With DFT-HSE06, we obtain for a Zr dopant on a La site in AsLaORu [P4/nmm] (25% Zr-doped) a density of states within about 0.4 eV of the Fermi energy of 0.133 states/eV per atom. Calculations on Al4Ca2LaSi4Y [C2/m] with DFT-r2SCAN yield an incompressibility of 69 GPa. Calculations on lithium barium arsenide (Li2BaAs2) [I4/mmm] with PET-MAD-S 1.6 (machine-learned potential) yield an E_f of -1.06 eV per atom. Calculations on Sb substituting for Sn (site 2 of 2) in CaPd12Sn3 [P4/mmm] (1 in 6) with PET-MAD-S 1.6 (machine-learned potential) yield an energy of substitution of 0.28 eV. Calculations on a neutral Cu-site vacancy (16-fold site) in Cu5Sn intermetallic [F-43m] (24-atom host supercell, Cu-rich regime) with PET-OMAD-S (machine-learned potential) yield an E_form of 0.47 eV. With PET-OMAD-S (machine-learned potential), we obtain for nickel cadmium oxide (Ni3CdO7) [R-3] an incompressibility of 104 GPa. Calculations on a Te dopant on a Cl site (site 2 of 3) in α-technetium(III) chloride (sublattice concentration 1/18) with optB86b-vdW yield a net spin magnetization integrated over the cell of 0.940 μB and a largest on-site spin moment of 0.230 μB. With BEEF-vdW, we obtain for a (1 0 0)-oriented surface of barium silver oxide (Ba4Ag2O) [P2_1/m] (14.6 Å thick) (remark: doubtful: it includes the strain energy of another functional's geometry) a surface energy γ of 0.48 J/m2. With r2SCAN+D3(BJ)-ATM, we obtain for a Ru dopant on an In site (site 4 of 4) in AsIn6P5 [Pmm2] (sublattice concentration 1/12) (remark: doubtful: the moment doesn't fit the electron count, so bands are partly filled on this k-mesh) a net spin magnetization integrated over the cell of 0.889 μB and a largest on-site spin moment of 0.426 μB. With DFT-PBEsol, we obtain for Hf substituting for Nb in Nb3Cr3C [Fd-3m] (1 in 12) an energy of substitution of -0.05 eV. Calculations on ruthenium aluminum phosphide (Ru6Al5P) [Immm] with DFT-PBEsol yield an E_f of -0.66 eV per atom. With PET-OMat-S (machine-learned potential), we obtain for a Hf dopant on a Ta site (site 2 of 3) in titanium tantalum vanadium carbide (Ti3Ta3V2C4) [P3m1] (sublattice concentration 1/12) an energy of substitution of -0.13 eV. Calculations on Ir4ScTi2V2Y [C222] with DFT (LDA) yield a mean atomic volume of 17.4 Å3/atom. With DFT-HSE06, we obtain for a neutral In-on-Ge antisite (site 3 of 3) in barium indium gallium germanide (Ba2InGa3Ge4) [P-4m2] (relative to the pure elements, supercell of 30 atoms) (remark: doubtful: it includes the strain energy of another functional's geometry) an E_form of -0.17 eV. Calculations on a neutral Sn-site vacancy (site 1 of 2) in tin germanide (SnGe3) [C2] (36-atom host supercell) with DFT (LDA) yield a density of states within about 0.4 eV of the Fermi energy of 0.242 states/eV per atom. With rev-vdW-DF2, we obtain for Nb substituting for Zr in Zr2V3W [R-3m] (12.5% Nb) a density of states within about 0.4 eV of the Fermi energy of 1.350 states/eV per atom. Calculations on a (110)-oriented film of Sr2PdAg intermetallic (ca. 13 Å thick) with DFT (LDA) (remark: doubtful) yield a density of states within about 0.2 eV of the Fermi energy of 0.514 states/eV per atom. Calculations on In substituting for Sb (next to 3 Cr and 3 Fe) in CrFe3Sb4 [P-3m1] (1 in 16) with TM (remark: doubtful: it includes the strain energy of another functional's geometry) yield an energy of substitution of 0.08 eV. Calculations on the (100) surface of Zr3TiN4 [I4/mmm] (4.5 Å film) with DFT-HSE06 (remark: doubtful) yield a density of states within about 0.2 eV of the Fermi energy of 0.404 states/eV per atom. With DFT-PBEsol, we obtain for Ca3Pd2Au [P4/mmm] (remark: doubtful) a density of states within about 0.2 eV of the Fermi energy of 0.410 states/eV per atom. Calculations on the (110) surface of MgCdTe2 [Pmc21] (11.9 Å film) with HSE12s yield a computed VBM–CBM gap of 2.68 eV. Calculations on Co8Fe5RuNi2 intermetallic [Fmm2] with DFT-PBEsol (remark: doubtful) yield a ΔE_mix vs. P-4m2 Co4Fe3Ni and P-4m2 Co4Ru3Ni of 18.68 meV per atom. With HISS, we obtain for a (1 0 0)-oriented surface of francium lithium magnesium telluride (FrLiMgTe2) [I-4m2] (13.9 Å thick) a VBM depth below vacuum of 5.39 eV. Calculations on a (1 1 0)-oriented surface of MgFe4Rh5 intermetallic [P4/mmm] (6.3 Å thick) with MACE-MPA-0 (machine-learned potential) yield a surface energy γ of 1.73 J/m2.